Calculated properties

* calcium–oxygen defect pair in the AlN lattice: HSE06 multiphonon capture (equal parabolas, linear coupling) plus radiative capture log10 of the hole capture coefficient -7.49 cm³/s
* Cd-doped Al10Ga26N36: VASP (PBE+U) log10 of the hole capture coefficient -7.73 cm³/s, radiative electron capture coefficient 0.503 10⁻¹³ cm³/s
* Ca-doped Al18Ga18N36: HSE06 multiphonon capture (equal parabolas, linear coupling) plus radiative capture log10 of the hole capture coefficient -6.68 cm³/s
* Mg-doped GaN: HSE06 multiphonon capture (equal parabolas, linear coupling) plus radiative capture log10 of the hole capture coefficient -4.11 cm³/s
* Zn-doped Al24Ga12N36: HSE06 multiphonon capture (equal parabolas, linear coupling) plus radiative capture log10 of the hole capture coefficient -5.25 cm³/s
* Mg in Al25Ga5In6N36: HSE06 multiphonon capture (equal parabolas, linear coupling) plus radiative capture log10 of the hole capture coefficient -5.34 cm³/s
* C-doped Ga30In6N36: HSE06 multiphonon capture (equal parabolas, linear coupling) plus radiative capture log10 of the hole capture coefficient -8.54 cm³/s
* strontium–oxygen defect pair in the Al5Ga31N36 lattice: HSE06 multiphonon capture (equal parabolas, linear coupling) plus radiative capture log10 of the hole capture coefficient -6.44 cm³/s